crystal, symmetry, method, remark, result
BiSbGe2O7, C2, SevenNet-l3i5 (machine-learned potential), -, highest zone-centre vibration of the computed cell 843.2 cm⁻¹
BaMgIn2Ga2, P-3m1, MACE-MPA-0 (machine-learned potential), -, highest zone-centre vibration of the computed cell 160.5 cm⁻¹; energy of mixing from BaMgGa4 and BaMgIn4 in the P6/mmm structure 13.32 meV/atom
Ba2UMnS5O, I4mm, r²SCAN, doubtful, highest zone-centre vibration of the computed cell 609.1 cm⁻¹
SnGe3SSe3, Pm, PBEsol, -, highest zone-centre vibration of the computed cell 199.3 cm⁻¹
In2S5, C2/m, SevenNet-l3i5+D3(BJ) (machine-learned potential), -, highest zone-centre vibration of the computed cell 369.7 cm⁻¹
Pb10Mg2Te3Se6S3, I4/mmm, PET-OMat-S (machine-learned potential), -, highest zone-centre vibration of the computed cell 270.3 cm⁻¹
Sc4BiTeS2, Pmmm, PET-OMat-S (machine-learned potential), -, highest zone-centre vibration of the computed cell 274.3 cm⁻¹
Ni2Pd2Cu, Cmcm, r²SCAN, doubtful: a reported test of magnetic order or of stability may not show what is said of it, highest zone-centre vibration of the computed cell 244.9 cm⁻¹
TlInCdGeSe4, I222, rev-vdW-DF2, -, highest zone-centre vibration of the computed cell 249.1 cm⁻¹
BaSrAg2Sn12, I4/mmm, PET-MAD-S 1.6 (machine-learned potential), -, highest zone-centre vibration of the computed cell 126.2 cm⁻¹; energy of mixing from BaAgSn6 and SrAgSn6 in the P4/mmm structure 0.929 meV/atom
Fr4Zn2Cd2SbAs3, Imm2, r²SCAN, -, highest zone-centre vibration of the computed cell 230.6 cm⁻¹; energy of mixing from Fr2ZnCdAs2 and Fr2ZnCdSb2 in the P-6m2 structure 24.16 meV/atom
Y2Ga6As7N, Amm2, PET-MAD-S 1.6 (machine-learned potential), -, highest zone-centre vibration of the computed cell 586.1 cm⁻¹
rhombohedral KO3I, R3m, PBEsol, -, highest zone-centre vibration of the computed cell 755.5 cm⁻¹
BaAg2VSe2S2, C2, SevenNet-l3i5 (machine-learned potential), -, highest zone-centre vibration of the computed cell 379.1 cm⁻¹; energy of mixing from BaAg2VS4 and BaAg2VSe4 in the I222 structure 3.514 meV/atom
ZrIrAlGa, Cmc21, SevenNet-l3i5 (machine-learned potential), -, highest zone-centre vibration of the computed cell 306.3 cm⁻¹; energy of mixing from ZrIrGa2 and ZrIrAl2 in the Cmcm structure -7.110 meV/atom
CuAg3Sb4, Cm, PET-OMat-S (machine-learned potential), -, highest zone-centre vibration of the computed cell 175.0 cm⁻¹
SnSi4Ge4C, Cm, GFN1-xTB (tight binding), -, highest zone-centre vibration of the computed cell 642.7 cm⁻¹
CsRbAu2O2, Immm, r2SCAN+D3(BJ)-ATM, -, highest zone-centre vibration of the computed cell 549.2 cm⁻¹; energy of mixing from RbAuO and CsAuO in the I4/mmm structure 7.127 meV/atom
BeZn3S4, P-43m, r²SCAN, -, highest zone-centre vibration of the computed cell 495.5 cm⁻¹; Poisson's ratio (Hill average) 0.285; longitudinal speed of sound in a polycrystal 6.080 km/s; transverse speed of sound in a polycrystal 3.333 km/s; elastic Debye temperature 421.4 K
MgZnHg2STe3, Pm, MACE-MPA-0 (machine-learned potential), -, highest zone-centre vibration of the computed cell 285.5 cm⁻¹; energy of mixing from MgZn3STe3 and MgHg3STe3 in the Pm structure 6.887 meV/atom
CaMg5AlIn, C2/c, PET-MAD-S 1.6 (machine-learned potential), -, highest zone-centre vibration of the computed cell 287.4 cm⁻¹
Cd3PbSnSe2Te3, C2, PET-OMAD-S (machine-learned potential), -, highest zone-centre vibration of the computed cell 145.4 cm⁻¹
CuMgP2O7, C2/c, MACE-MPA-0 (machine-learned potential), -, highest zone-centre vibration of the computed cell 1082 cm⁻¹
Mg2RhIn, Cmcm, SevenNet-0 (machine-learned potential), -, highest zone-centre vibration of the computed cell 324.5 cm⁻¹; energy of mixing from Rh3In and Mg3In in the P63/mmc structure -252.5 meV/atom
Rb2SnBrCl5, I4mm, r²SCAN, -, highest zone-centre vibration of the computed cell 303.1 cm⁻¹; energy of mixing from Rb2SnBr6 and Rb2SnCl6 in the Fm-3m structure 3.310 meV/atom
Hf12TeS3, P1, SevenNet-l3i5 (machine-learned potential), -, highest zone-centre vibration of the computed cell 265.3 cm⁻¹
Pb2UCoO6, Fm-3m, PBEsol, -, highest zone-centre vibration of the computed cell 685.4 cm⁻¹
Sc3FeAg2, Cmmm, SevenNet-0 (machine-learned potential), -, highest zone-centre vibration of the computed cell 229.9 cm⁻¹
Ba4HfSn3O12, R-3m, MACE-MPA-0 (machine-learned potential), -, highest zone-centre vibration of the computed cell 762.2 cm⁻¹
Zn5HgSe4Te2, P31m, MACE-MPA-0 (machine-learned potential), -, highest zone-centre vibration of the computed cell 198.8 cm⁻¹; energy of mixing from Hg3Se2Te and Zn3Se2Te in the P31m structure 3.744 meV/atom
RbKBa4Bi2O10, C2/m, r2SCAN+D4, -, highest zone-centre vibration of the computed cell 634.3 cm⁻¹; energy of mixing from KBa2BiO5 and RbBa2BiO5 in the Immm structure -0.046 meV/atom
Ca3AgAu2PSb2, Amm2, PET-OMat-S (machine-learned potential), -, highest zone-centre vibration of the computed cell 243.2 cm⁻¹